DFT results

At the r2SCAN meta-GGA level, tetragonal PbThSe in I4/mmm, #139 shows an average volume per atom of 27.6 A^3/atom.
According to r2SCAN+rVV10, from the optical spectrum, rhombohedral Ti6C3O4 in R-3m, #166 (wavelength: 633, thickness: 10) has a plasma frequency of the conduction electrons of 3.79 eV.
At the r2SCAN meta-GGA level, orthorhombic Na4In2O in Cmmm, #65 shows a density of 3.36 g cm⁻³, a formation energy ΔE_cp relative to the most competing phases of 93 meV/atom, a cohesive energy (E_coh) of 2.34 eV/atom and a total DOS at the Fermi energy of 0.34 per eV per atom.
At the r2SCAN meta-GGA level, rhombohedral AlGeSe in R-3m, #166 shows a minimum directional electron effective mass of 0.50 mₑ, a m*_e along the heaviest axis of 0.64 mₑ, a m*_DOS,e of 1.70 mₑ, an energy separation to the next conduction band at the CBM of 0.36 eV, a smallest splitting between the lowest and next conduction bands near the conduction band minimum of 0.24 eV and a minimum eigenvalue of the hole effective-mass tensor of 0.27 mₑ.